Computed values

Task: estimate the r²SCAN+U result for CrWO4 (Cmmm).
Answer: hole mass (along b) 0.54 m_e and hole mass (along c) 0.64 m_e

Task: estimate the r²SCAN+rVV10 result for V2WSe4S2 (P3m1).
Answer: energy above hull 29 meV/atom, cohesive energy 4.76 eV/atom, density 6.08 g/cm³ and formation energy with spin-orbit coupling -0.839 eV/atom

Task: estimate the DFT (r2SCAN) result for Sc5Mg4Cu (P4/mmm).
Answer: electrons per atom (filled shells, Sc 3d) 2.1, band centre from the Fermi level (filled shells, Sc 3d) -1.09 eV, electrons per atom (filled shells, Cu 3d) 9.7 and band centre from the Fermi level (filled shells, Cu 3d) -3.27 eV

Task: estimate the DFT (r2SCAN) result for Zr2MnGa (P4/mmm).
Answer: states at the Fermi level 0.55 per eV per atom

Q: What does DFT (r2SCAN) give for Hf2ZrAuN (P4/mmm)?
A: The plasma frequency is 3.94 eV, the rms Fermi velocity is 4.51 ×10⁵ m/s, the resistivity times mean free path is 14.6 ×10⁻¹⁶ Ω m², the lowest plasma frequency is 3.81 eV, the highest plasma frequency is 4.18 eV and the resistivity times mean free path along best axis is 13.5 ×10⁻¹⁶ Ω m².

Task: estimate the DFT (r2SCAN) result for Sr2Pd3AlSi4 (P-4m2).
Answer: bulk modulus 99 GPa

Task: estimate the DFT (r2SCAN) result for Tl2BaCr2O8 (R-3m).
Answer: formation energy -2.0 eV per atom

Task: estimate the r²SCAN+U result for Cr2P5O15 (P2/c).
Answer: energy above hull 61 meV/atom and density 3.07 g/cm³